First-principles data

compound; system; functional; remark; result
reduced-density amorphous InGaZnO4 (ρ = 4.75 g cm⁻³); "Ga atom (bonded to 4 O; 2.95 Å from the defect) at an O vacancy holding two H (charge 0; as two H on metals; the missing O was bonded to 1 In, 1 Ga and 1 Zn; nearest metals Ga at 2.0 Å, Zn at 2.2 Å, In at 2.2 Å, Ga at 3.0 Å and Zn at 3.7 Å)"; LAK on r2SCAN geometries; "such values missed their lab check; a learned potential made the glass"; nuclear quadrupole coupling constant C_Q of ⁷¹Ga -12.3 MHz
clean TiN(100) surface; (diethylamino)trimethylsilane adsorbed, 1.16 nm² slab cell, gas phase at 10 Pa; transition-state theory on rev-vdW-DF2//r2SCAN+rVV10; not checked against measurements; log10 of the equilibrium site occupancy (fraction of sites) by the intact molecule at 250 °C, neglecting reactions -8.4
gaseous SiHCl2NHN(CH3)2; -; ωB97X-D3(BJ); -; permanent dipole moment 3.15 D
bare (111) face of copper; "reaction Hf(OiPr)4 → Hf(OiPr)3* + OiPr* (Hf(OiPr)4 = tetraisopropoxohafnium) at a full inhibitor layer of acetylacetone (enol) (bound by Hacac → C5H7O2* + ½ H2; 2.7 per nm²), 1.48 nm² supercell"; r2SCAN+rVV10; "an unconfirmed saddle; the inhibitors move aside, over an unknown barrier"; "reacting Hf-O distance at the transition state 3.21 Å; reacting O-Cu distance at the transition state 1.97 Å"
non-crystalline In-Ga oxide of metal composition In:Ga = 3:1; "O atom (neighbours In at 2.14 Å (which has 5 O), In at 2.18 Å (6 O), In at 2.29 Å (4 O), In at 2.34 Å (6 O); 2.76 Å from the defect) at an O vacancy (charge 0; the missing O was bonded to 3 In; nearest metals In at 1.7 Å, In at 2.0 Å, In at 2.1 Å, In at 3.7 Å and In at 3.7 Å)"; HSE06 on r2SCAN geometries; "such values missed their lab check; a learned potential made the glass; the structure isn't a minimum in HSE06; it may ionize in a larger cell; the sign means little, as η is near 1"; "¹⁷O C_Q -1.52 MHz; quadrupolar asymmetry 0.91"
dissociation of an isolated NiCl2(AsH3) molecule into NiCl(AsH3) and Cl⁻ upon capture of a free electron; -; PBE0-D3(BJ)//ωB97X-D3(BJ); not checked against measurements; 0 K thermochemical threshold energy -0.44 eV
orthorhombic TiNiSi; after r2SCAN structural relaxation, unit cell with b < a < c; PBEsol + Boltzmann transport with a constant mean free path; not checked against measurements; "transverse ordinary magnetoresistance Δρ/ρ0 (three-axis mean, B × mean free path = 100 T·nm) 3.9 %; transverse ordinary magnetoresistance Δρ/ρ0 (three-axis mean, B × mean free path = 1000 T·nm) 110 %; longitudinal orbital MR ratio [ρ(B) − ρ(0)]/ρ(0) at Bℓ = 100 T nm, three-axis mean 1.5 %; longitudinal orbital MR ratio [ρ(B) − ρ(0)]/ρ(0) at Bℓ = 1000 T nm, three-axis mean 20 %"
Si3Ge (space group P-4m2) with 12.5% of the Ge atoms replaced by Sb (1.5×10²¹ cm⁻³); chemically ordered alloy, periodic neutral impurities, r2SCAN lattice of the undoped host, spin-orbit coupling neglected; LAK on r2SCAN geometries; not checked against measurements; number of conduction-band electrons per donor 1
one Ti atom replacing one Si atom 1.4 Å under the Si-terminated (111) face of NiSi2; -; rev-vdW-DF2; -; "height of Ti relative to the top atomic plane of the clean surface -1.39 Å; distance of Ti from the ideal lattice position 0.05 Å; Ti–Ni nearest-neighbour distance 2.36 Å; Ti–Si nearest-neighbour distance 2.61 Å; Bader charge on Ti 1.25 e; largest shift in a host atom's position 0.10 Å"
the gas-phase dissociative electron attachment e⁻ + WCl5(OH2) → WCl5⁻ + H2O; -; ωB97M-V//ωB97X-D3(BJ); not checked against measurements; 0 K thermochemical threshold energy -2.93 eV
wurtzite-type Al0.67Sc0.33N with gallium substituted on 8.33% of the cation sites; (0001) film, -2% biaxial strain, one Al28Sc16Ga4N48 SQS; r2SCAN+rVV10; not checked against measurements; "ε⊥(0) relative to c at fixed strain 9.39; εzz (static, z ∥ c) at constant strain 11.72"
gaseous O3; 10 Pa in a N2 background of 100 Pa; unimolecular rate theory on r2SCAN-D4//PBE0-D3(BJ); the same calculation in ωB97M-V missed its lab check on main-group rates; "log10(k_max / s⁻¹) for total one-step unimolecular decomposition at 100 °C, with k_max an upper bound -4.0; log10(k_max / s⁻¹) for total one-step unimolecular decomposition at 200 °C, with k_max an upper bound -1.4; log10(k_max / s⁻¹) for total one-step unimolecular decomposition at 300 °C, with k_max an upper bound 0.2; log10(k_max / s⁻¹) for total one-step unimolecular decomposition at 400 °C, with k_max an upper bound 1.4; temperature where the upper bound to the summed rate of one-step unimolecular decomposition pathways equals 0.01 s⁻¹ 175 °C"
dissociative electron ionisation of an isolated SeO2F molecule into SeO2⁺, atomic fluorine and 2 outgoing electrons; -; B2GP-PLYP-D3(BJ)//ωB97X-D3(BJ); not checked against measurements; 0 K thermochemical threshold energy 13.42 eV
In-Ga-Zn oxide (amorphous, 2:3:1 metal atomic ratio); Ga atom (bonded to 4 O at 1.83 to 1.86 Å), no defects, quench #2; r2SCAN; "such values missed their lab check; a learned potential made the glass; the sign means little, as η is near 1"; "nuclear quadrupole coupling constant C_Q of ⁷¹Ga 10.3 MHz; quadrupolar asymmetry 0.96"
O vacancy–F complex near the amorphous Al2O3/bixbyite In2O3(001) interface; z = 0.1 Å into amorphous Al2O3, with z = 0 at interface 1; HSE06; "one site in one model; a nearby site is lower; a lower state of another sort isn't counted; a lower structure may be missing; not checked against measurements"; "Eb(F) (isolated-atom reference, EF = EV of bixbyite In2O3, positive if bound) 2.67 eV; binding energy with respect to free atomic fluorine for a mid-gap Fermi level in bixbyite-type In2O3 (positive means favourable) 3.97 eV; F binding energy Eb (free-atom reference, positive if bound, EF at the bixbyite In2O3 CBM) 5.27 eV"
(31-42) boundary between twin-related grains of WC-type TaN; -; PBEsol + Landauer transport; "the same calculation in r2SCAN missed its lab check on pure metals' clean boundaries; a lower structure may exist; sensitive to the cell, as the crystal has few channels"; "areal resistance 58.5 fΩ m²; mean electron reflectivity 71.7 %; ballistic Landauer conductance per unit area 0.01226 ×10¹⁵ S/m²"